wurtzite GaN (space group P6_3mc), manganese-scandium pair (Mn_Ga–Sc_Ga), charge -1, spin 5/2, about Cs symmetry, nucleus: Ga with 4 N at 1.91 to 1.96 Å, 3.21 Å from the atom with the most spin, mean of 4 alike by r2SCAN on HSE06 geometries (remark: the isotropic part lacks core polarization; in a test radical the isotropic part was over 25% off the all-electron value) -> ⁶⁹Ga isotropic hyperfine coupling 11.9 MHz, ⁶⁹Ga anisotropic hyperfine parameter b (A∥ = a + 2b) 0.59 MHz
the reaction Ru(PhEt)(chd)* → Ru(cyclo[C(CH2CH2)CHCHCHCHCH])(chd)* + H* on Ru(10-15) precovered with 5.9 CO per nm², 1.69 nm² cell, PhEt: ethylbenzene, chd: 1,3-cyclohexadiene by harmonic transition-state theory on RPBE//rev-vdW-DF2 (remark: may be too fast, as any rise to the separated fragments isn't counted) -> log10 of the reactive sticking coefficient at 300 °C, neglecting site blocking by the layer -20.0
rutile SnO2 (space group P4_2/mnm), aluminum-niobium pair (Al_Sn–Nb_Sn), charge-state-specific ground-state geometry by DD-r2SCAN (remark: not checked against measurements) -> (0/1+) level relative to the valence band maximum 1.00 eV, d(ET − EV)/dp, +1/0 level -7 meV/GPa, d[EC − ε(+1/0)]/dP 61 meV/GPa
c-Si, sulfur-tin pair (S_Si–Sn_Si), charge +1, spin 1/2, about C3v symmetry, nucleus: Si with 4 Si at 2.36 Å, 5.85 Å from the atom with the most spin, mean of 3 alike by PBEsol on HSE06 geometries (remark: probably depends on the cell's size) -> spin density integrated over the atom's Voronoi cell 0.005 electrons